Relaxed structures from a DFT study of interstitial H in GaAl3P4 (P-43m)

They can include metastable forms and reference structures, such as a clean host or a free molecule. Learned potentials proposed many of the starting structures, and made any amorphous part.

A periodic cell (Al18Ga6HP24, charge +1), relaxed in r2SCAN with forces of up to 0.65 eV/Å left:
49
Lattice="-5.4726 -5.4726 5.4726 -5.4726 5.4726 5.4726 -5.4726 0 -10.9453" pbc="T T T"
P -6.926 1.349 -6.793
Al -7.94 -2.469 -5.767
Ga -5.462 0.033 -5.47
Al -8.261 2.747 -5.451
H -9.171 -3.209 -4.578
P -6.823 -1.344 -4.084
P -9.603 1.362 -4.103
P -9.804 -4.265 -3.916
Al -2.763 -0.007 -2.751
Al -10.953 2.734 -2.76
Al -8.248 0.004 -2.735
Al -5.498 2.728 -2.738
Al -11.083 -2.714 -2.636
P -6.852 -4.098 -1.364
P -9.6 -1.384 -1.372
P -4.121 -1.372 -1.379
P -12.306 1.325 -1.402
P -6.869 1.359 -1.378
P -9.606 4.091 -1.362
Al -8.221 -2.733 0
Ga -10.939 -0.012 0.021
Ga -5.496 -0.01 -0.015
Al -8.224 2.725 0
P -4.141 1.38 1.343
P -9.586 -4.088 1.366
P -12.335 -1.371 1.365
P -6.858 -1.368 1.363
P -1.417 -1.386 1.373
P -9.584 1.36 1.367
P -6.866 4.101 1.362
Al -5.503 -2.758 2.708
Al -8.223 -0.01 2.736
Al -2.782 0.029 2.699
Al -10.942 2.714 2.737
Al -5.505 2.729 2.727
Al -13.65 -0.041 2.791
P -6.878 -4.099 4.088
P -9.601 -1.373 4.089
P -4.156 -1.344 4.063
P -6.863 1.362 4.103
P -4.134 4.1 4.096
Ga -5.567 5.424 5.413
Al -8.245 -2.734 5.458
Ga -10.962 -0.017 5.465
Ga -5.508 0.009 5.488
Al -8.243 2.722 5.459
P -6.877 -1.377 6.837
P -9.604 1.361 6.827
Al -8.26 -0.007 8.185

A periodic cell (Al18Ga6HP24, charge -1), relaxed in r2SCAN:
49
Lattice="-5.4726 -5.4726 5.4726 -5.4726 5.4726 5.4726 -5.4726 0 -10.9453" pbc="T T T"
Al -8.232 -0.036 -8.181
P -6.858 1.382 -6.858
P -9.503 -1.453 -6.77
Ga -10.909 -0.04 -5.489
Ga -5.42 0.042 -5.535
Al -8.214 2.733 -5.47
Al -8.04 -2.882 -5.277
P -9.678 -4.118 -4.117
P -6.815 -1.229 -4.131
P -9.592 1.38 -4.105
Al -10.967 -2.729 -2.745
Al -13.672 0.012 -2.73
Al -8.202 0.042 -2.741
Al -2.782 -0.034 -2.724
Al -5.48 2.734 -2.734
Al -10.935 2.767 -2.74
P -4.177 -1.458 -1.449
P -9.532 -1.4 -1.404
P -12.266 1.353 -1.393
P -6.837 1.379 -1.35
P -9.515 4.156 -1.44
P -6.843 -4.12 -1.26
Al -8.193 -2.726 0.038
Ga -10.905 -0.027 -0.033
Ga -5.452 -0.046 -0.034
Ga -0.051 -0.024 -0.015
Al -8.219 2.765 -0.021
P -12.289 -1.384 1.34
P -9.545 1.35 1.332
P -9.571 -4.09 1.374
P -6.821 -1.363 1.4
P -1.408 -1.387 1.358
P -4.107 1.339 1.368
P -6.849 4.091 1.39
H -12.444 1.565 1.51
Al -13.569 0.149 2.621
Al -11.156 2.576 2.563
Al -8.202 0.01 2.74
Al -5.477 2.713 2.735
Al -5.453 -2.73 2.778
P -6.873 -4.119 4.091
P -9.575 -1.369 4.112
P -6.832 1.355 4.119
P -4.111 4.102 4.095
Al -8.249 2.734 5.443
Al -8.213 -2.749 5.481
Ga -10.934 -0.017 5.52
P -6.853 -1.361 6.837
P -9.574 1.369 6.864

A periodic cell (Al18Ga6HP24, atomic moments summing to 0.5 μB), relaxed in r2SCAN:
49
Lattice="-5.4726 -5.4726 5.4726 -5.4726 5.4726 5.4726 -5.4726 0 -10.9453" pbc="T T T"
P -6.846 1.362 -6.853
P -9.554 -1.4 -6.828
Ga -5.44 0.011 -5.51
Al -8.207 2.727 -5.475
Al -8.171 -2.776 -5.436
P -9.611 -4.119 -4.115
P -6.827 -1.326 -4.12
P -9.579 1.36 -4.113
P -4.096 1.362 -4.105
Al -10.952 -2.738 -2.74
Al -13.678 -0.007 -2.738
Al -8.214 0.006 -2.733
Al -2.743 -0.02 -2.737
Al -10.937 2.734 -2.743
Al -5.472 2.727 -2.741
P -9.567 -1.385 -1.379
P -4.121 -1.401 -1.394
P -12.3 1.358 -1.381
P -6.834 1.359 -1.369
P -9.55 4.107 -1.398
Al -8.204 -2.736 0.008
Ga -10.934 -0.007 -0.009
Ga -5.462 -0.02 -0.011
Al -8.206 2.732 -0.011
P -12.304 -1.379 1.357
P -6.832 -1.375 1.372
P -9.562 1.357 1.358
P -4.101 1.353 1.364
P -6.842 4.088 1.37
H -12.502 1.72 1.581
Al -5.465 -2.743 2.742
Al -13.65 0.03 2.703
Al -8.201 -0.007 2.735
Al -2.74 -0.019 2.735
Al -10.986 2.692 2.696
Al -5.472 2.719 2.732
P -6.847 -4.116 4.093
P -9.569 -1.382 4.099
P -12.306 1.352 4.139
P -6.836 1.357 4.105
P -4.103 4.09 4.096
Al -8.205 -2.75 5.472
Ga -10.928 -0.028 5.488
Ga -5.462 -0.021 5.461
Al -8.217 2.727 5.46
Ga -5.49 5.449 5.456
P -6.842 -1.374 6.835
P -9.573 1.362 6.843
P -6.848 4.086 6.836

A periodic cell (Al18Ga6HP24, charge +1), relaxed in r2SCAN with forces of up to 0.27 eV/Å left:
49
Lattice="-5.4726 -5.4726 5.4726 -5.4726 5.4726 5.4726 -5.4726 0 -10.9453" pbc="T T T"
Al -8.176 -0.018 -8.209
P -9.521 -1.45 -6.864
P -6.823 1.312 -6.82
P -9.564 4.064 -6.84
Al -8.162 -2.813 -5.464
Ga -5.451 -0.049 -5.459
Al -8.177 2.702 -5.488
Ga -10.935 5.437 -5.476
Ga -10.603 -0.356 -5.14
P -9.567 -4.145 -4.107
P -12.323 -1.458 -4.054
P -6.837 -1.405 -4.104
P -4.095 1.339 -4.106
P -9.52 1.357 -4.056
P -12.306 4.068 -4.107
Al -10.917 -2.817 -2.694
Al -13.683 -0.022 -2.73
Al -8.155 -0.04 -2.694
Al -2.738 -0.027 -2.743
Al -10.957 2.705 -2.721
Al -5.463 2.7 -2.74
P -9.557 -1.41 -1.37
P -4.127 -1.379 -1.384
P -12.3 1.312 -1.379
P -6.822 1.351 -1.352
P -9.574 4.071 -1.379
Al -8.196 -2.777 0
Ga -10.95 -0.06 -0.019
Ga -5.473 -0.022 0.003
Al -8.212 2.709 -0.013
P -9.62 1.352 1.317
P -6.849 4.087 1.349
P -12.309 -1.408 1.369
P -6.831 -1.4 1.37
P -4.085 1.332 1.37
Al -8.302 -0.058 2.636
Al -5.492 -2.789 2.741
Al -13.674 -0.038 2.733
Al -10.955 2.7 2.733
Al -5.428 2.759 2.672
P -7.048 1.514 3.901
P -6.839 -4.153 4.107
P -9.572 -1.399 4.104
P -12.313 1.335 4.097
H -6.349 0.575 4.685
Al -8.201 -2.784 5.449
Ga -10.949 -0.024 5.457
Al -8.281 2.769 5.505
P -9.58 1.332 6.843

A periodic cell (Al18Ga6HP24, charge +1), relaxed in r2SCAN with forces of up to 0.50 eV/Å left:
49
Lattice="-5.4726 -5.4726 5.4726 -5.4726 5.4726 5.4726 -5.4726 0 -10.9453" pbc="T T T"
Al -8.153 -0.003 -8.216
P -9.543 -1.346 -6.855
P -6.809 1.388 -6.859
Al -8.185 -2.727 -5.488
Ga -10.899 0.028 -5.483
Ga -5.458 -0.001 -5.499
Al -8.177 2.752 -5.494
P -9.547 -4.084 -4.113
P -6.821 -1.358 -4.129
P -12.264 -1.324 -4.112
P -9.536 1.393 -4.116
P -4.109 1.359 -4.108
P -12.268 4.116 -4.106
Al -10.916 -2.716 -2.755
Al -5.468 -2.715 -2.769
Al -8.185 -0.003 -2.773
Al -2.675 0.023 -2.78
Al -13.646 0.023 -2.745
Al -10.908 2.745 -2.742
P -6.813 -4.082 -1.384
P -15.014 -1.352 -1.387
P -4.03 -1.376 -1.421
P -9.548 -1.347 -1.385
P -12.283 1.391 -1.38
P -6.841 1.429 -1.428
P -9.542 4.12 -1.385
Ga -5.11 0.35 -0.344
Al -8.254 -2.784 -0.046
Ga -16.37 0 0.006
Ga -10.918 0.024 -0.024
Al -8.186 2.774 0.002
H -6.22 -0.722 0.751
P -12.294 -1.331 1.332
P -6.801 4.123 1.348
P -9.551 1.393 1.355
P -4.022 1.43 1.379
P -7.013 -1.541 1.562
Al -10.929 -2.676 2.68
Al -13.654 0.019 2.719
Al -5.453 2.772 2.73
Al -5.406 -2.788 2.799
Al -8.256 0.061 2.802
P -6.818 -4.117 4.127
P -9.577 -1.361 4.119
P -6.807 1.393 4.097
Al -8.134 -2.674 5.466
Ga -10.927 0.03 5.465
Al -8.155 2.756 5.488
P -9.545 1.387 6.826

A periodic cell (Al18Ga6HP24, atomic moments summing to 0.5 μB), relaxed in r2SCAN with forces of up to 0.25 eV/Å left:
49
Lattice="-5.4726 -5.4726 5.4726 -5.4726 5.4726 5.4726 -5.4726 0 -10.9453" pbc="T T T"
Al -8.203 -0.003 -8.199
P -9.562 -1.364 -6.821
P -6.836 1.358 -6.836
P -9.565 4.088 -6.842
Al -8.206 -2.749 -5.462
Ga -10.942 -0.002 -5.462
Ga -5.48 -0.017 -5.472
Al -8.202 2.728 -5.466
Ga -10.94 5.445 -5.462
P -9.578 -4.113 -4.096
P -12.299 -1.369 -4.085
P -6.845 -1.379 -4.096
P -9.573 1.365 -4.096
P -4.116 1.353 -4.104
Al -2.774 -0.055 -2.754
Al -10.936 -2.747 -2.721
Al -13.672 -0.006 -2.723
Al -8.211 -0.01 -2.73
Al -10.946 2.73 -2.73
Al -5.468 2.729 -2.732
P -6.855 -4.106 -1.358
P -9.574 -1.376 -1.354
P -4.116 -1.394 -1.353
P -12.311 1.362 -1.358
P -6.846 1.367 -1.373
P -9.579 4.093 -1.363
Al -8.21 -2.742 0.019
Ga -10.947 -0.009 0.011
Ga -5.478 0.007 -0.004
Al -8.214 2.723 0.004
P -12.312 -1.376 1.378
P -6.831 -1.362 1.371
P -1.381 -1.382 1.381
P -9.579 1.361 1.38
P -4.11 1.357 1.386
P -6.841 4.083 1.372
Al -5.422 -2.705 2.715
Al -13.686 -0.011 2.742
Al -8.208 -0.007 2.745
Al -10.955 2.722 2.746
Al -5.474 2.728 2.75
H -7.82 -3.091 3.082
P -6.938 -4.012 4.01
P -9.587 -1.363 4.119
P -6.841 1.361 4.112
Al -8.241 -2.709 5.524
Ga -10.961 0.001 5.48
Al -8.209 2.722 5.48
P -9.569 1.35 6.845

A periodic cell (Al18Ga6HP24, atomic moments summing to 0.5 μB), relaxed in r2SCAN:
49
Lattice="-5.4726 -5.4726 5.4726 -5.4726 5.4726 5.4726 -5.4726 0 -10.9453" pbc="T T T"
P -6.862 1.356 -6.875
Al -8.245 -2.764 -5.516
Ga -5.45 0.018 -5.528
Al -8.228 2.715 -5.496
P -6.84 -1.376 -4.191
P -9.592 -4.121 -4.125
P -9.57 1.338 -4.115
Al -10.972 -2.748 -2.772
Al -2.741 -0.01 -2.772
Al -10.954 2.711 -2.77
Al -5.477 2.727 -2.773
Al -5.51 -2.726 -2.735
Al -8.189 -0.05 -2.736
H -6.956 -1.486 -1.983
P -9.619 -1.382 -1.391
P -4.1 -1.376 -1.398
P -12.33 1.355 -1.398
P -6.845 1.369 -1.398
P -9.587 4.077 -1.4
Al -8.204 -2.733 -0.061
Ga -10.964 -0.001 -0.016
Ga -5.482 -0.013 -0.036
Al -8.221 2.719 -0.022
P -9.568 -4.102 1.331
P -12.328 -1.388 1.334
P -6.851 -1.377 1.333
P -4.116 1.355 1.343
P -6.849 4.082 1.346
P -9.599 1.368 1.355
Al -5.49 -2.75 2.702
Al -13.696 -0.028 2.703
Al -8.221 -0.012 2.701
Al -2.749 -0.018 2.703
Al -5.481 2.718 2.715
P -6.853 -4.117 4.075
P -9.579 -1.388 4.07
P -4.124 -1.377 4.071
P -12.325 1.321 4.077
P -6.853 1.351 4.076
P -4.115 4.089 4.081
Al -8.221 -2.755 5.446
Ga -10.948 -0.034 5.448
Al -8.217 2.719 5.443
Ga -5.488 5.458 5.444
Ga -5.48 -0.006 5.452
P -6.858 -1.378 6.807
P -9.59 1.355 6.812
P -6.85 4.083 6.814
Al -8.225 -0.016 8.181

A periodic cell (Al18Ga6HP24, charge -1), relaxed in r2SCAN with forces of up to 0.14 eV/Å left:
49
Lattice="-5.4726 -5.4726 5.4726 -5.4726 5.4726 5.4726 -5.4726 0 -10.9453" pbc="T T T"
Ga -5.484 0.017 -10.908
Al -8.186 0.022 -8.171
P -9.535 -1.349 -6.79
P -6.823 1.384 -6.789
Al -8.154 -2.694 -5.405
Ga -10.899 0.019 -5.426
Ga -5.472 -0.012 -5.4
Al -8.198 2.765 -5.439
P -9.572 -4.075 -4.086
P -12.305 -1.333 -4.062
P -9.537 1.387 -4.055
P -6.751 -1.42 -3.984
Al -10.936 -2.723 -2.703
Al -8.156 -0.003 -2.712
Al -13.692 0.055 -2.716
Al -2.747 0.06 -2.682
Al -10.941 2.772 -2.726
P -9.564 -1.353 -1.358
P -12.315 1.405 -1.36
P -9.575 4.147 -1.366
P -6.874 -4.079 -1.29
P -15.027 -1.323 -1.332
P -4.111 -1.239 -1.285
P -6.836 1.409 -1.339
Ga -10.955 0.008 -0.027
Al -8.202 2.787 -0.007
Al -8.192 -2.66 0.076
Ga -5.521 0.057 0.105
P -9.579 1.397 1.25
P -9.57 -4.063 1.396
P -1.396 -1.368 1.377
P -12.308 -1.332 1.401
P -4.084 1.411 1.429
P -6.873 4.111 1.447
P -6.919 -1.255 1.504
Al -10.935 -2.712 2.77
Al -5.49 -2.66 2.771
Al -13.679 0.054 2.769
Al -5.449 2.776 2.787
Al -8.4 0.256 2.938
Al -10.719 2.579 2.937
H -9.47 1.499 3.886
P -6.826 -4.059 4.14
P -9.606 -1.366 4.175
P -6.756 1.416 4.175
Al -8.278 2.712 5.427
Al -8.202 -2.709 5.511
Ga -10.98 0.012 5.531
P -9.618 1.404 6.888

A periodic cell (Al18Ga6HP24, atomic moments summing to 0.3 μB), relaxed in r2SCAN with forces of up to 0.21 eV/Å left:
49
Lattice="-5.4726 -5.4726 5.4726 -5.4726 5.4726 5.4726 -5.4726 0 -10.9453" pbc="T T T"
Al -8.189 -0.024 -8.202
P -9.506 -1.466 -6.863
P -6.825 1.304 -6.818
P -9.568 4.065 -6.847
Al -8.175 -2.805 -5.461
Ga -5.46 -0.056 -5.457
Al -8.197 2.691 -5.487
Ga -10.939 5.423 -5.475
Ga -10.591 -0.416 -5.12
P -9.57 -4.16 -4.107
P -6.838 -1.408 -4.1
P -9.526 1.338 -4.06
P -4.098 1.34 -4.102
P -12.314 4.067 -4.101
P -12.333 -1.469 -4.04
Al -10.925 -2.807 -2.71
Al -8.182 -0.046 -2.712
Al -2.736 -0.025 -2.74
Al -10.955 2.692 -2.731
Al -5.469 2.7 -2.735
P -9.562 -1.419 -1.369
P -4.137 -1.366 -1.378
P -12.301 1.302 -1.376
P -6.833 1.35 -1.352
P -9.581 4.066 -1.38
Al -8.197 -2.777 0.002
Ga -10.949 -0.069 -0.024
Ga -5.482 -0.008 0.009
Al -8.213 2.709 -0.01
P -9.613 1.342 1.323
P -6.847 4.107 1.33
P -12.315 -1.416 1.361
P -6.837 -1.398 1.373
P -4.096 1.34 1.374
Al -5.482 -2.779 2.737
Al -13.678 -0.048 2.728
Al -8.276 -0.033 2.661
Al -10.944 2.702 2.729
Al -5.456 2.769 2.668
P -7.043 1.541 3.899
P -6.837 -4.144 4.104
P -9.565 -1.399 4.096
P -12.315 1.342 4.086
H -6.221 0.632 4.732
Ga -10.944 -0.013 5.442
Al -8.205 -2.78 5.457
Al -8.274 2.771 5.483
P -9.58 1.34 6.831
Al -8.211 -0.025 8.208

A periodic cell (Al18Ga6HP24, charge +1), relaxed in r2SCAN with forces of up to 0.51 eV/Å left:
49
Lattice="-5.4726 -5.4726 5.4726 -5.4726 5.4726 5.4726 -5.4726 0 -10.9453" pbc="T T T"
Al -8.089 -0.114 -8.173
P -9.554 -1.388 -6.832
P -6.814 1.349 -6.838
Al -8.181 -2.751 -5.461
Ga -5.447 -0.023 -5.464
Al -8.172 2.702 -5.452
Ga -10.907 -5.453 -5.428
Ga -10.89 -0.008 -5.449
P -9.544 -4.101 -4.078
P -12.28 -1.369 -4.088
P -6.816 -1.386 -4.1
P -9.529 1.344 -4.09
P -12.238 4.041 -4.111
Al -10.916 -2.746 -2.718
Al -13.643 0.013 -2.74
Al -8.174 -0.027 -2.727
Al -2.751 0.021 -2.736
Al -10.892 2.694 -2.718
Al -5.461 2.724 -2.732
P -9.549 -1.383 -1.362
P -4.07 -1.418 -1.396
P -12.288 1.357 -1.357
P -6.819 1.356 -1.358
P -9.548 4.085 -1.361
P -14.987 -1.342 -1.33
Ga -5.49 -0.097 -0.065
Al -8.191 -2.752 0.002
Ga -10.929 -0.03 -0.002
Al -8.206 2.702 0.006
P -3.912 1.147 1.217
P -6.853 4.134 1.344
P -9.57 -4.1 1.369
P -12.297 -1.383 1.377
P -6.825 -1.39 1.384
P -9.566 1.342 1.364
H -4.767 1.647 2.218
Al -13.659 -0.019 2.747
Al -8.203 -0.01 2.722
Al -10.93 2.704 2.72
Al -5.458 -2.748 2.755
Al -5.727 3.032 3.018
P -6.827 -4.123 4.123
P -9.564 -1.372 4.106
P -6.849 1.336 4.143
P -12.296 1.359 4.105
Al -8.154 -2.682 5.453
Ga -10.912 0.017 5.463
Al -8.213 2.719 5.509
P -9.57 1.356 6.865

A periodic cell (Al18Ga6HP24, charge +1), relaxed in r2SCAN with forces of up to 0.45 eV/Å left:
49
Lattice="-5.4726 -5.4726 5.4726 -5.4726 5.4726 5.4726 -5.4726 0 -10.9453" pbc="T T T"
P -9.566 -1.389 -6.816
P -6.871 1.346 -6.844
Ga -5.503 -0.029 -5.487
Al -8.234 2.709 -5.474
Al -8.197 -2.774 -5.447
Ga -10.957 5.418 -5.448
P -9.594 -4.13 -4.107
P -12.316 -1.411 -4.098
P -6.867 -1.378 -4.098
P -9.607 1.341 -4.114
P -4.135 1.329 -4.097
Al -2.77 -0.049 -2.753
Al -5.497 2.734 -2.766
Al -10.95 -2.773 -2.724
Al -5.519 -2.741 -2.733
Al -13.676 -0.055 -2.732
Al -8.241 -0.017 -2.747
Al -10.966 2.703 -2.739
P -9.579 -1.391 -1.351
P -4.134 -1.395 -1.368
P -12.335 1.34 -1.377
P -6.885 1.393 -1.414
P -9.609 4.084 -1.381
Ga -5.463 0.085 -0.098
Al -8.252 -2.834 -0.017
Ga -10.979 -0.026 -0.005
Al -8.249 2.728 -0.013
P -6.999 -1.176 1.224
P -9.646 1.39 1.349
P -12.341 -1.387 1.355
P -4.125 1.356 1.369
P -6.871 4.067 1.365
H -6.038 -1.545 2.199
Al -13.709 -0.033 2.727
Al -2.747 -0.021 2.72
Al -5.499 2.715 2.735
Al -8.326 0.078 2.765
Al -5.26 -3.043 2.966
P -6.899 -4.168 4.131
P -9.599 -1.395 4.095
P -12.332 1.33 4.098
P -6.868 1.35 4.106
P -4.127 4.075 4.099
Al -8.231 -2.741 5.484
Ga -10.991 -0.056 5.46
Ga -5.51 -0.028 5.481
Al -8.224 2.731 5.472
P -9.569 1.295 6.806
P -6.866 4.069 6.85

A periodic cell (Al18Ga6HP24, atomic moments summing to 0.5 μB), relaxed in r2SCAN:
49
Lattice="-5.4726 -5.4726 5.4726 -5.4726 5.4726 5.4726 -5.4726 0 -10.9453" pbc="T T T"
Al -8.213 -0.034 -8.197
P -9.597 -1.381 -6.817
P -6.848 1.338 -6.833
P -9.585 4.056 -6.829
Ga -5.473 -0.024 -5.466
Al -8.212 2.698 -5.461
Al -8.244 -2.729 -5.416
P -9.585 -4.137 -4.086
P -12.318 -1.411 -4.097
P -6.835 -1.388 -4.084
P -9.574 1.333 -4.091
P -4.102 1.338 -4.093
P -12.305 4.093 -4.11
Al -10.912 2.74 -2.754
Al -10.95 -2.77 -2.723
Al -8.206 -0.028 -2.717
Al -2.739 -0.034 -2.727
Al -5.477 2.701 -2.727
H -13.321 2.36 -2.292
P -12.419 1.435 -1.45
P -9.568 -1.411 -1.365
P -4.106 -1.402 -1.359
P -6.844 1.34 -1.353
P -9.569 4.08 -1.353
Al -8.205 -2.769 0.012
Ga -10.932 -0.057 0.023
Ga -5.475 -0.031 0.007
Al -8.212 2.701 0.014
P -12.326 -1.41 1.384
P -6.84 -1.397 1.38
P -9.576 1.337 1.385
P -4.109 1.337 1.382
P -6.847 4.07 1.377
Al -5.467 -2.766 2.744
Al -13.68 -0.03 2.747
Al -8.214 -0.035 2.748
Al -10.946 2.701 2.749
Al -5.485 2.7 2.747
P -6.846 -4.127 4.101
P -9.58 -1.407 4.111
P -12.319 1.335 4.109
P -6.857 1.344 4.119
Al -8.215 -2.775 5.479
Ga -10.959 -0.039 5.467
Ga -5.492 -0.016 5.487
Al -8.213 2.71 5.49
Ga -5.475 5.456 5.463
P -9.595 1.325 6.832
Al -8.248 -0.071 8.188

A periodic cell (Al18Ga6HP24, atomic moments summing to 0.5 μB), relaxed in r2SCAN with forces of up to 0.11 eV/Å left:
49
Lattice="-5.4726 -5.4726 5.4726 -5.4726 5.4726 5.4726 -5.4726 0 -10.9453" pbc="T T T"
Al -8.186 0.003 -8.212
P -9.564 -1.356 -6.845
P -6.829 1.381 -6.845
Al -8.209 -2.741 -5.489
Ga -10.919 0.019 -5.465
Ga -5.419 0.042 -5.497
Al -8.197 2.738 -5.467
P -6.809 -1.352 -4.161
P -9.558 -4.099 -4.098
P -12.297 -1.355 -4.111
P -9.538 1.36 -4.086
P -12.29 4.106 -4.105
Al -10.94 -2.728 -2.746
Al -5.484 -2.703 -2.707
Al -13.663 0.005 -2.737
Al -8.158 -0.029 -2.703
Al -2.712 0.014 -2.742
Al -10.921 2.735 -2.741
H -6.968 -1.487 -1.905
P -15.028 -1.362 -1.366
P -9.594 -1.357 -1.367
P -4.074 -1.353 -1.371
P -12.295 1.377 -1.371
P -6.814 1.388 -1.367
P -9.554 4.101 -1.37
Al -8.166 -2.705 -0.043
Ga -16.398 0.006 -0.001
Ga -10.931 0.025 0.017
Ga -5.45 0.008 -0.005
Al -8.189 2.741 0.007
P -9.534 -4.076 1.359
P -12.293 -1.368 1.364
P -6.822 -1.355 1.363
P -9.568 1.396 1.385
P -4.076 1.379 1.373
P -6.821 4.106 1.375
Al -10.915 -2.726 2.731
Al -5.455 -2.727 2.73
Al -13.662 -0.007 2.731
Al -8.191 0.013 2.729
Al -5.448 2.741 2.739
P -6.816 -4.095 4.103
P -9.545 -1.364 4.1
P -12.29 1.34 4.107
P -6.817 1.373 4.102
Al -8.185 -2.732 5.472
Ga -10.913 -0.013 5.481
Al -8.183 2.742 5.467
P -9.554 1.377 6.84

A periodic cell (Al18Ga6HP24, charge +1), relaxed in r2SCAN with forces of up to 0.54 eV/Å left:
49
Lattice="-5.4726 -5.4726 5.4726 -5.4726 5.4726 5.4726 -5.4726 0 -10.9453" pbc="T T T"
P -6.856 1.327 -6.854
Al -8.327 -2.795 -5.595
Ga -5.416 -0.012 -5.534
Al -8.22 2.7 -5.486
P -7.056 -1.256 -4.295
P -9.583 -4.136 -4.116
P -4.1 1.325 -4.116
P -9.617 1.353 -4.13
H -6.528 -2.29 -3.5
Al -10.966 -2.776 -2.759
Al -2.714 -0.029 -2.758
Al -5.475 2.692 -2.753
Al -8.299 0.027 -2.71
Al -10.965 2.712 -2.748
P -9.601 -1.413 -1.381
P -12.325 1.337 -1.385
P -6.843 1.325 -1.386
P -9.562 4.057 -1.389
P -4.07 -1.373 -1.347
Al -8.223 -2.762 -0.011
Ga -10.983 -0.052 -0.014
Ga -5.49 -0.028 0.007
Al -8.185 2.711 -0.016
P -6.846 -1.417 1.34
P -9.541 1.293 1.325
P -12.32 -1.42 1.358
P -4.112 1.341 1.352
P -6.84 4.051 1.374
Al -5.497 -2.79 2.7
Al -8.186 -0.068 2.728
Al -13.681 -0.045 2.699
Al -2.752 -0.031 2.711
Al -5.468 2.693 2.739
Al -10.652 2.431 3.001
P -4.168 -1.383 4.034
P -6.843 -4.142 4.093
P -9.579 -1.417 4.083
P -12.331 1.291 4.128
P -6.857 1.336 4.09
P -4.104 4.068 4.094
Al -8.214 -2.776 5.455
Ga -10.931 -0.081 5.491
Ga -5.503 -0.04 5.458
Al -8.185 2.7 5.493
Ga -5.474 5.433 5.457
P -6.855 -1.411 6.827
P -9.577 1.327 6.827
P -6.841 4.083 6.84
Al -8.215 -0.044 8.193

A periodic cell (Al36Ga12HP48, charge +1), relaxed in r2SCAN:
97
Lattice="5.4726 10.9453 5.4726 5.4726 5.4726 -10.9453 -5.4726 10.9453 -5.4726" pbc="T T T"
P 1.373 17.784 -15.042
Al 2.74 10.959 -13.653
Al 0.007 13.684 -13.677
Al 2.739 16.416 -13.672
Al 2.735 21.886 -13.678
P 4.106 12.312 -12.297
P 1.373 15.045 -12.31
P 4.1 17.79 -12.315
P 4.098 23.263 -12.316
Ga 0.015 10.954 -10.957
Ga 5.455 5.486 -10.929
Al 2.737 8.213 -10.937
Ga 5.479 10.94 -10.931
Al -2.684 13.634 -10.932
Al 2.738 13.684 -10.933
Ga 0.013 16.413 -10.938
Ga 5.467 16.42 -10.945
Al 2.737 19.154 -10.943
Ga 5.462 21.893 -10.947
P 4.105 9.573 -9.571
P 1.375 12.311 -9.571
P 6.845 12.313 -9.57
P -1.359 15.043 -9.571
P 4.107 15.049 -9.574
P 1.374 17.786 -9.573
P 4.103 20.523 -9.578
Al 0.041 8.273 -8.276
Al 2.766 5.485 -8.205
Al 5.484 8.213 -8.207
Al -2.733 10.95 -8.204
Al 2.745 10.944 -8.205
Al 0.012 13.675 -8.202
Al 5.474 13.68 -8.208
Al 2.739 16.413 -8.21
Al 8.197 16.415 -8.213
Al 0.004 19.153 -8.216
Al 5.471 19.156 -8.213
Al 2.731 21.888 -8.218
P 1.364 20.528 -6.85
P 4.118 23.246 -6.861
P 4.12 6.841 -6.839
P 1.372 9.575 -6.833
P 6.844 9.576 -6.837
P -1.369 12.317 -6.841
P 4.103 12.319 -6.844
P 1.373 15.049 -6.84
P 6.839 15.05 -6.841
P 4.101 17.791 -6.848
P 9.552 17.777 -6.828
P 6.845 20.516 -6.843
Al 2.764 8.211 -5.489
Ga 5.473 10.948 -5.477
Ga 0 10.952 -5.472
Al -2.731 13.675 -5.461
Al 2.736 13.675 -5.475
Al 8.204 13.683 -5.474
Ga -0.017 16.408 -5.488
Ga 5.469 16.42 -5.484
Al 2.732 19.158 -5.494
Al -2.815 8.282 -5.438
Ga 0.339 5.147 -5.137
P 1.42 6.864 -4.052
P -1.365 9.575 -4.103
P 4.105 9.578 -4.106
P 1.369 12.316 -4.102
P 6.838 12.322 -4.103
P -1.369 15.049 -4.1
P 9.575 15.042 -4.1
P 4.105 15.052 -4.107
P 1.326 17.811 -4.145
P 6.846 17.775 -4.099
P 4.093 20.544 -4.132
Al 2.64 16.389 -2.831
Al 0.014 2.688 -2.684
Al 2.78 5.454 -2.692
Al -0.021 8.211 -2.71
Al 2.728 10.935 -2.744
Al -0.005 13.675 -2.736
Al 5.45 13.662 -2.738
Al -0.026 19.16 -2.742
P 3.887 17.979 -1.579
P 1.373 4.098 -1.36
P 4.108 6.856 -1.364
P 1.364 9.577 -1.37
P 4.099 12.302 -1.373
P 6.894 14.997 -1.384
P 1.365 15.051 -1.367
P 1.331 20.551 -1.381
H 4.626 17.062 -0.769
Al 2.726 8.209 0.003
Ga 5.474 10.94 0.001
Al 2.734 13.662 -0.02
P 4.092 9.584 1.362
P 1.369 12.321 1.366
P 6.846 12.312 1.372
P 4.091 14.997 1.422
P 1.373 17.777 1.374
